Simulation summary

| compound | system | method | remark | result |
|---|---|---|---|---|
| ferroelectric o-phase (Pca21) HfO2 (001) layer between two grounded Ti-terminated TiN (111) contacts | 8 cation planes thick, rock-salt TiN strained to fit the film, abrupt single-domain model, polarization counted from cubic fluorite, with 1 O removed for each outermost cation at its top interface, polarized away from the top interface, at the interface that the polarization points away from | r2SCAN+rVV10 | not checked against measurements | surface density of contacts between the film's Hf and the electrode's Ti 28.0 per nm²; minimum d(Hf–Ti) across the interface (film Hf, electrode Ti) 2.95 Å; mean separation of film Hf and electrode Ti atoms in contact across the interface 3.37 Å |
| ferroelectric o-phase (Pca21) Hf0.5Zr0.5O2 (001) layer between two grounded Ti-terminated TiN (111) contacts | 8 cation planes thick, ordered alloy, rock-salt TiN strained to fit the film, abrupt single-domain model, polarization counted from cubic fluorite, with 1/2 O removed and 1/2 F added for each outermost cation at its top interface, polarized toward the top interface, at the interface that the polarization points toward | r2SCAN+rVV10 | not checked against measurements; the film reconstructed here | surface density of contacts between the film's Hf and the electrode's Ti 12.6 per nm²; minimum d(Hf–Ti) across the interface (film Hf, electrode Ti) 2.89 Å; mean separation of film Hf and electrode Ti atoms in contact across the interface 3.20 Å; surface density of contacts between the film's Zr and the electrode's Ti 13.9 per nm²; minimum d(Zr–Ti) across the interface (film Zr, electrode Ti) 2.96 Å; mean separation of film Zr and electrode Ti atoms in contact across the interface 3.33 Å |